| formula | system | theory | remark | result |
|---|---|---|---|---|
| dimerized Ge(100)-(2×1) with one terminal Ge-F bond per dimer atom | etch step Br2(g) → Br (on a further Ge and a further Ge) + Br (on the site's own Ge), with the surface's Ge-Ge parted, and Ge-F formed (the first reaction of Br2 near the Ge-Ge back bond of (*Ge)2GeF2; once the site has reacted with 1 F2), periodic slab with a lateral area of 1.28 nm² | RPBE//r²SCAN+rVV10 | not checked against measurements | adsorption energy before reaction (negative if bound) 0.43 eV; reaction energy (from the separated reactants to the product) -0.22 eV |
| (101) α-cristobalite SiO2 bearing 4.9 NH2 groups per nm² | etch step (*O)2SiF2 + HF(g) → (*O)SiF3 + *OH (HF breaking the Si-O back bond; once the site has reacted with 1 HF), periodic slab with a lateral area of 1.63 nm² | rev-vdW-DF2//r²SCAN+rVV10 | not checked against measurements; the surface is metastable, as it has a lower form | adsorption energy before reaction (negative if bound) -0.59 eV; reaction energy (from the separated reactants to the product) -0.11 eV; reaction energy (from the separated reactants to the product, at the best site found) -0.44 eV |
| Si(110) with a monolayer of H (one on each outermost Si atom) | etch step (*Si)(*SiH)2SiH + I(g) → (*Si)(*SiH)2Si• + HI(g) (I• taking H), periodic slab with a lateral area of 1.25 nm² | RPBE//r²SCAN+rVV10 | not checked against measurements; without the halogen atom's spin-orbit coupling | adsorption energy before reaction (negative if bound) -0.22 eV; reaction energy (from the separated reactants to the separated products) 0.01 eV |
| β-Si3N4(0001) terminated with 6.0 NH2 and 6.0 NH groups per nm² | reaction N-H* + Cu(acac)2 → N-Cu(acac)* + Hacac (first ligand exchange), 1.50 nm² slab cell | RPBE//r²SCAN+rVV10 | not checked against measurements | adsorption energy before reaction (negative if bound) 0.50 eV; reaction energy (from the separated reactants to the separated products) 1.22 eV; reaction energy (from the separated reactants to the separated products, at the best site found) 0.91 eV; reaction energy (from the separated reactants to the adsorbed products, before desorption) 1.55 eV; desorption energy of the gaseous product -0.33 eV |